Calculated properties

According to TASK, boron on the silicon site near the Si₃N₄/silicon(001) interface (at a depth of 3.8 Å in the Si from interface 1) (remark: one site in one model; shallow levels aren't counted) has a stable defect charge state q from VBM to CBM of Si of -1 e.